rhombohedral Ag2AuPtLu4 in R-3m was studied in vdW-DF-cx, where its electronic density of states near the Fermi level (within about 0.2 eV) equals 0.533 states/eV per atom.

tetragonal MoTiN2 in P4/mmm was studied in LDA, where its electronic density of states near the Fermi level (within about 0.2 eV) equals 0.548 states/eV per atom and its ⟨vF⟩ equals 5.672 10⁵ m/s.

orthorhombic In4Au in Ccce (biaxially strained by -2% in the (010) plane) was studied in SCAN, where its electronic density of states near the Fermi level (within about 0.2 eV) equals 0.387 states/eV per atom.

Nb was studied in rSCAN, where its electronic density of states near the Fermi level (within about 0.2 eV) equals 1.456 states/eV per atom and its ⟨vF⟩ equals 5.835 10⁵ m/s.

Within r2SCAN, tetragonal Nb2PbSrO6 in P4/mmm is found to have an electronic density of states near the Fermi level (within about 0.2 eV) of 0.307 states/eV per atom.

monoclinic Nb4AsP3 in Cm (biaxially strained by +1.6% in the (100) plane) was studied in PBE (remark: doubtful), where its electronic density of states near the Fermi level (within about 0.2 eV) equals 0.160 states/eV per atom.

Si4Ge3C in P-43m (+3% uniaxial strain along [111], other dimensions held) was studied in PBE, where its electronic density of states near the Fermi level (within about 0.2 eV) equals 0.066 states/eV per atom, its ΔE vs. the undeformed cell equals 9.559 meV per atom and its uniaxial stress (+ tensile, − compressive) equals 5.449 GPa.

Within LDA, hexagonal MoSiC2 in P6_3mc is found to have an electronic density of states near the Fermi level (within about 0.2 eV) of 0.351 states/eV per atom, a GH of 105.5 GPa, an E_VRH of 274.9 GPa, a c11 of 389.8 GPa, a c12 of 160.5 GPa and a c13 of 130.0 GPa.

Within WC, cubic perovskite NbSrO3 in Pm-3m (uniaxially strained by -1% along [110]) (remark: doubtful) is found to have an electronic density of states near the Fermi level (within about 0.2 eV) of 0.247 states/eV per atom.

Within PBE, orthorhombic Cu2AgNi3Ge2 in Pmm2 is found to have an electronic density of states near the Fermi level (within about 0.2 eV) of 0.661 states/eV per atom.

NbRu in P4/mmm (+3.6% shear strain between [110] and [001]) was studied in PBEsol, where its electronic density of states near the Fermi level (within about 0.2 eV) equals 1.135 states/eV per atom, its ⟨vF⟩ equals 4.685 10⁵ m/s, its ΔE vs. the undeformed cell equals 3.405 meV per atom and its tangential stress equals 2.020 GPa.

monoclinic In3AlN2As2 in Pm was studied in PBE+D2, where its electronic density of states near the Fermi level (within about 0.2 eV) equals 0.120 states/eV per atom.

Within revTPSS, rhombohedral NbLiSe3 in R-3c (remark: doubtful) is found to have an electronic density of states near the Fermi level (within about 0.2 eV) of 0.162 states/eV per atom.

cubic RhTi in Pm-3m (constrained to the FeRh lattice) was studied in PBE, where its electronic density of states near the Fermi level (within about 0.2 eV) equals 1.318 states/eV per atom, its ⟨vF⟩ equals 3.736 10⁵ m/s, its c11 equals 221.1 GPa, its c12 equals 316.1 GPa and its c44 equals 87.20 GPa.

Within LDA, Cu2PbSnTe5 in P3m1 is found to have an electronic density of states near the Fermi level (within about 0.2 eV) of 0.540 states/eV per atom.

Within PBE, Hf3VCN3 in Amm2 (+1.5% shear strain between [010] and [001]) is found to have an electronic density of states near the Fermi level (within about 0.2 eV) of 0.363 states/eV per atom, a spin polarization ratio near the Fermi energy of 12.15 %, a largest local spin magnetic moment μ_spin of 0.947 μ_B, a ΔE vs. the undeformed cell of 1.198 meV per atom and a tangential stress of 2.246 GPa.

Within r2SCAN, rock-salt HgTe in Fm-3m (at 0.5 gigapascals) is found to have an electronic density of states near the Fermi level (within about 0.2 eV) of 0.567 states/eV per atom, a ⟨vF⟩ of 7.923 10⁵ m/s and a relative enthalpy ΔH vs. the P3221 polymorph of 95.26 meV per atom.

Within WC, tetragonal ZrBrCl in P4/nmm (constrained to the TiBrCl lattice) is found to have an electronic density of states near the Fermi level (within about 0.2 eV) of 1.492 states/eV per atom.

Within PBE, monoclinic Sn2Ag3Ni3 in Pm (biaxially strained by +1.2% in the (001) plane) is found to have an electronic density of states near the Fermi level (within about 0.2 eV) of 0.505 states/eV per atom, a ΔE vs. the undeformed cell of 1.850 meV per atom and an average in-plane stress (tensile positive) of 1.520 GPa.

trigonal ZrTe2 in P-3m1 (+2.25% (0001) biaxial strain, out-of-plane dimension fixed) was studied in LDA, where its electronic density of states near the Fermi level (within about 0.2 eV) equals 0.318 states/eV per atom, its ⟨vF⟩ equals 4.916 10⁵ m/s, its ΔE vs. the undeformed cell equals 8.332 meV per atom and its average in-plane stress (tensile positive) equals 2.058 GPa.

orthorhombic NbRuO4 in Cmmm (shear strain of +0.75% between the [001] and [010] directions) was studied in AM05, where its electronic density of states near the Fermi level (within about 0.2 eV) equals 0.632 states/eV per atom, its spin polarization ratio near the Fermi energy equals -39.59 % and its largest local spin magnetic moment μ_spin equals 0.504 μ_B.

trigonal SnGe6Pb in P3m1 (biaxially strained by +2.25% in the (0001) plane) was studied in LDA, where its electronic density of states near the Fermi level (within about 0.2 eV) equals 0.109 states/eV per atom and its average in-plane stress (tensile positive) equals 2.531 GPa.

ThAu in Cmcm was studied in r2SCAN, where its electronic density of states near the Fermi level (within about 0.2 eV) equals 1.011 states/eV per atom, its ⟨vF⟩ equals 3.384 10⁵ m/s, its GH equals 23.55 GPa, its E_VRH equals 65.37 GPa, its Hill-averaged Poisson ratio equals 0.388 and its polycrystalline longitudinal elastic wave velocity vl equals 3.070 km/s.

orthorhombic Mo3W3B2P2 in Amm2 (biaxially strained by -2% in the (001) plane) was studied in PBEsol, where its electronic density of states near the Fermi level (within about 0.2 eV) equals 0.545 states/eV per atom, its ΔE vs. the undeformed cell equals 13.95 meV per atom and its average in-plane stress (tensile positive) equals -8.767 GPa.